Computed values

Compound & Space group & Theory & Net moment [μB/atom] \\
\hline
BeAuScSe3 & P-3m1 & r²SCAN & 0.0 \\
RbGeSiH & P3m1 & r²SCAN & 0.0 \\